LiFeTi$_{2}$O$_{6}$ (space group R3, rhombohedral) by r²SCAN (remark: not the ground state) -> calculated band gap E$_{g}$ 1.8 eV
Zn2HgAsI3 (space group Pm) by PET-OMAD-S (machine-learned potential) -> compression modulus 18 GPa